Q: What does r2SCAN give for ordered PbHf$_{0.5}$Zr$_{0.5}$O$_3$ [P4mm] (+1.6% equibiaxial strain in (110), other strain components zero)?
A: The energy difference ΔE with respect to the unstrained lattice is 6.655 meV/atom and the average in-plane normal stress (+ tensile, − compressive) is 4.751 GPa.

Task: estimate the PBEsol result for ordered In$_{0.25}$Ga$_{0.75}$As$_{0.75}$Sb$_{0.25}$ [Cm] (+1.5% [001] uniaxial strain).
Answer: energy difference ΔE with respect to the unstrained lattice 1.502 meV/atom and uniaxial stress (tension positive) 1.319 GPa

Task: estimate the PBE+D3(BJ) result for WTaS$_4$ [Cm] (+3.6% [100] uniaxial strain).
Answer: energy difference ΔE with respect to the unstrained lattice 3.289 meV/atom and uniaxial stress (tension positive) 1.639 GPa

Task: estimate the PBEsol result for Hg4S3Te [I-42m] (+1.2% biaxial strain in the (001) plane).
Answer: energy difference ΔE with respect to the unstrained lattice 0.916 meV/atom and average in-plane normal stress (+ tensile, − compressive) 0.463 GPa

Q: What does MEAM (force field) give for aluminium nitride [F-43m] (+0.75% isotropic strain within the (111) plane)?
A: The energy difference ΔE with respect to the unstrained lattice is 1.360 meV/atom and the average in-plane normal stress (+ tensile, − compressive) is 2.758 GPa.

Q: What does PET-MAD-S 1.6 (machine-learned potential) give for AlGa$_2$P$_3$ [I-4m2] (-0.8% isotropic strain within the (001) plane)?
A: The energy difference ΔE with respect to the unstrained lattice is 1.040 meV/atom and the average in-plane normal stress (+ tensile, − compressive) is -1.034 GPa.

Task: estimate the MACE-MPA-0 (machine-learned potential) result for MoCrTaC$_3$ [P3m1] (+2% isotropic strain within the (0001) plane).
Answer: energy difference ΔE with respect to the unstrained lattice 12.88 meV/atom and average in-plane normal stress (+ tensile, − compressive) 9.952 GPa

Q: What does EAM (force field) give for CuAgCo [P3m1] (sheared by +4.5% between the [11-20] and [0001] axes)?
A: The energy difference ΔE with respect to the unstrained lattice is 2.917 meV/atom and the shearing stress (τ) is 1.507 GPa.

Task: estimate the SevenNet-0 (machine-learned potential) result for K2WCl6 [Fm-3m] (+1% biaxial strain in the (001) plane, other dimensions held).
Answer: energy difference ΔE with respect to the unstrained lattice 0.464 meV/atom and average in-plane normal stress (+ tensile, − compressive) 0.256 GPa

Q: What does rev-vdW-DF2 give for ordered Hg$_{0.5}$Zn$_{0.5}$Te [R3m] (sheared by +4.5% between the [1-100] and [0001] axes)?
A: The energy difference ΔE with respect to the unstrained lattice is 2.568 meV/atom and the shearing stress (τ) is 0.568 GPa.

Q: What does SevenNet-l3i5 (machine-learned potential) give for VMgPCl [P4/mmm] (-2.25% isotropic strain within the (001) plane) (remark: doubtful: it relaxed to a cell whose proportions differ from the given one's by over 8%)?
A: The energy difference ΔE with respect to the unstrained lattice is 7.051 meV/atom and the average in-plane normal stress (+ tensile, − compressive) is -2.635 GPa.

Q: What does MACE-MPA-0 (machine-learned potential) give for Ga$_3$Sb$_2$As [P3m1] (+1.5% isotropic strain within the (0001) plane)?
A: The energy difference ΔE with respect to the unstrained lattice is 4.166 meV/atom and the average in-plane normal stress (+ tensile, − compressive) is 1.566 GPa.

Q: What does PBEsol give for Fe14CoNi [Cmmm] (+2% biaxial strain in the (001) plane, other dimensions held) (remark: doubtful)?
A: The energy difference ΔE with respect to the unstrained lattice is 10.96 meV/atom.

Q: What does MEAM (force field) give for titanium monoaluminide [P4/nmm] (-0.5% [100] uniaxial strain)?
A: The energy difference ΔE with respect to the unstrained lattice is 0.183 meV/atom and the uniaxial stress (tension positive) is -0.700 GPa.

Q: What does EAM (force field) give for ordered W$_{0.2}$Mo$_{0.8}$ [Fmmm] (+1% isotropic strain within the (001) plane)?
A: The energy difference ΔE with respect to the unstrained lattice is 4.476 meV/atom and the average in-plane normal stress (+ tensile, − compressive) is 4.487 GPa.

Q: What does vdW-DF2 give for rutile (titanium(IV) oxide) (+1.5% isotropic strain within the (110) plane)?
A: The energy difference ΔE with respect to the unstrained lattice is 7.954 meV/atom and the average in-plane normal stress (+ tensile, − compressive) is 7.332 GPa.